Computed values

Calculations on VFrBr3 in P6_3/mmc, #194 with HSE06 yield a calculated smallest direct band-gap energy E_g,dir of 4.17 eV and a calculated E_g (with SOC) of 4.07 eV.